formula, space group, case, experiment, theory, remark, result
Sc2HfGa, -, "(110)-cut slab, about 9 Å thick, orientation given in the ordered crystal's axes, with aluminum in place of the outermost gallium", -, HSE06, -, work function φ 3.71 eV
CsAsF4 (100) surface, #5, 19.0 Å thick film, -, r²SCAN, -, E_vac − E_VBM 7.09 eV
V2O5, #12, "2D sheet, layer count 1", bulk V2O5 (Pmmn): band gap = 2.3 eV, LDA, -, computed energy band gap 1.91 eV
BaTiF6, -, "(11-20) film, about 7 Å thick, with H for the outermost F", -, HSE06, -, E_vac − E_CBM 3.02 eV
CsLaMnCl6, #149, "Sb_Mn, 1/6 substitution", -, PBEsol, -, M_tot per cell 26 Bohr magnetons; largest local magnetic moment (spin contribution) 4.440 Bohr magnetons
Ba2PdAu6Si (10-10) surface, #166, 7.6 Å thick film, -, r²SCAN, -, computed energy band gap 0.00 eV
GeSbTe, #52, "2D sheet, 2-layer-thick film", -, rev-vdW-DF2, -, electron effective mass m* 0.33 m_e
HfZrTaS6, P312, -, -, HSE06+D3(BJ), doubtful: it includes the strain energy of another functional's geometry, formation energy from the elements -1.61 eV atom⁻¹